hexagonal Laves phase NbCr<sub>2</sub> (10-10), 12.6 Å thick film by MS0 (remark: doubtful: it includes the strain energy of another functional's geometry) -> surface energy σ 3.04 J/m^2